r2SCAN+rVV10 run on Si(100)-(2×1), with one Cl on each dimer atom, reaction SiCl4 → SiCl3* + Cl* (opening one of the surface's Si-Si bonds), 1.18 nm² cell (remark: this method missed its lab check on barriers) finished: activation barrier (from the adsorbed state) = 3.87 eV, transition-state energy (relative to the separated reactants) = 3.59 eV
HSE06-D3(BJ)//r2SCAN+rVV10 run on H-covered Si(001)-2×1, with one Ga atom as the first atom's partner in its dimer, reaction H* + H* → H2(g) (recombinative desorption) at neighbouring atoms of two dimers in one row (Si-H and Si-H), no H on Ga, 2.36 nm² cell (remark: r2SCAN+rVV10 missed its lab check on barriers) finished: activation barrier = 2.27 eV, reverse barrier (from the adsorbed products) = 0.05 eV, overall barrier (largest rise from any state to a later one, desorption included) = 2.30 eV
HSE06-D3(BJ)//r2SCAN+rVV10 run on H-covered Si(001)-2×1, reaction GeH4(g) + H* → GeH3* + H2(g) (exchange with a surface group; the molecule's Ge atom gives one of its own H atoms to the leaving group, and takes the surface's) at a surface Ge atom next to Si, 2.36 nm² cell (remark: not checked against measurements) finished: activation barrier (from the adsorbed state) = 2.16 eV, transition-state energy (relative to the separated reactants) = 1.86 eV, reverse barrier (from the adsorbed products) = 2.43 eV, overall barrier (largest rise from any state to a later one, desorption included) = 2.16 eV
ωB97M-V//r2SCAN+rVV10 run on hydroxylated bixbyite Y2O3(111) with 3.1 bridging OH/nm², reaction O-H* + SiMe3(NMe2) → O-SiMe3* + HNMe2 (first ligand exchange), 1.94 nm² cell (remark: r2SCAN+rVV10 missed its lab check on barriers) finished: activation barrier (from the adsorbed state) = 1.01 eV, transition-state energy (relative to the separated reactants) = 0.16 eV, reverse barrier (from the adsorbed products) = 2.30 eV, overall barrier (largest rise from any state to a later one, desorption included) = 1.02 eV